compound	system	functional	r(Al–N) for the bond made in the reaction [angstrom]	aluminum-nitrogen bond order from Mayer analysis for the bond that the reaction forms
product complex of the gas-phase ligand exchange Hf(N(CH3)2)3Cp + AlH3 → HfH(N(CH3)2)2Cp + AlH2(N(CH3)2)	singlet state	ωB97X-D3(BJ)	1.92	0.67